First-principles data

otherwise Cl-covered Si(001)-2×1 with rebonded SB steps, reaction Br* + H* → HBr(g) (recombinative desorption) at two neighbouring rebonded atoms at a step's foot (Si-Br and Ge-H), 4.73 nm² cell by transition-state theory on HSE06-D3(BJ)//r2SCAN+rVV10 with a ωB97M-V cluster correction (remark: r2SCAN+rVV10 missed its lab check on barriers; the products lie above the transition state; the saddle may be that of another motion) => log10 k (k in s⁻¹) at 400 °C -4.0, log10 k (k in s⁻¹) at 600 °C 0.1, log10 k (k in s⁻¹) at 800 °C 2.7, log10 k (k in s⁻¹) at 1000 °C 4.5
Si(111) (rest of the surface covered with H), reaction CH3* + H* → CH4(g) (recombinative desorption) at two neighbouring top atoms (Si-CH3 and Si-H), calculated in a cell of 1.15 square nanometers by transition-state theory on rev-vdW-DF2//r2SCAN+rVV10 (remark: r2SCAN+rVV10 missed its lab check on barriers; a state with two lone dangling bonds may have a lower, spin-polarized form) => log₁₀ k at 400 °C (barrier crossing, k in s⁻¹) -8.0, log₁₀ k at 600 °C (barrier crossing, k in s⁻¹) -3.1, log₁₀ k at 800 °C (barrier crossing, k in s⁻¹) -0.1, log₁₀ k at 1000 °C (barrier crossing, k in s⁻¹) 2.0
hydroxylated (101) surface of α-cristobalite SiO2, 4.9 OH nm⁻², all single silanols, reaction O-AlMe2* + H2O → O-AlMe(OH)* + CH4 (co-reactant's ligand exchange; following O-H* + AlMe3 → O-AlMe2* + CH4; the grafted Al is bonded to one O and one OH of the surface), cell cross-section 1.63 nm² parallel to the surface by transition-state theory on rev-vdW-DF2//r2SCAN+rVV10 (remark: r2SCAN+rVV10 missed its lab check on barriers) => log10 of the rate coefficient in s⁻¹ for crossing the barrier out of the adsorbed state at 400 °C 7.2
H-covered 4H-SiC(000-1) with bilayer steps, reaction H* + H* → H2(g) (recombinative desorption) at two neighbouring atoms of a step's edge (Si-H and Si-H), 2.62 nm² cell by transition-state theory on RPBE//r2SCAN+rVV10 (remark: r2SCAN+rVV10 missed its lab check on barriers; a spin crossing wasn't calculated) => log10 k (k in s⁻¹) at 1100 °C 4.1, log10 k (k in s⁻¹) at 1350 °C 5.7, log10 k (k in s⁻¹) at 1600 °C 6.9
H-Ge(100) surface (2×1, 1 H on each dimer atom), etch step (*Ge)2(*GeH)GeH + HF(g) + H2O(g) → (*Ge)2GeHF + *GeH2 + H2O(g) (HF breaking the Ge-Ge dimer bond, with H2O as the proton's relay), computational cell spanning 1.28 nm² in the surface plane by transition-state theory on HSE06-D3(BJ)//r2SCAN+rVV10 (remark: r2SCAN+rVV10 missed its lab check on barriers) => common logarithm of the rate coefficient in s⁻¹ for crossing the barrier from the adsorbed state at 25 °C -13.6, common logarithm of the rate coefficient in s⁻¹ for crossing the barrier from the adsorbed state at 250 °C -2.7, common logarithm of the rate coefficient in s⁻¹ for crossing the barrier from the adsorbed state at 600 °C 3.0
hydroxylated α-Al2O3(0001) surface (15.3 bridging OH nm⁻²), reaction O-H* + Hf(NEtMe)4 → O-Hf(NEtMe)3* + HNEtMe (first ligand exchange), cell cross-section 1.37 nm² parallel to the surface by transition-state theory on HSE06-D3(BJ)//r2SCAN+rVV10 (remark: r2SCAN+rVV10 missed its lab check on barriers) => log10 of the rate coefficient in s⁻¹ for crossing the barrier out of the adsorbed state at 100 °C 6.9, log10 of the rate coefficient in s⁻¹ for crossing the barrier out of the adsorbed state at 200 °C 8.1, log10 of the rate coefficient in s⁻¹ for crossing the barrier out of the adsorbed state at 300 °C 8.9, log10 of the rate coefficient in s⁻¹ for crossing the barrier out of the adsorbed state at 400 °C 9.5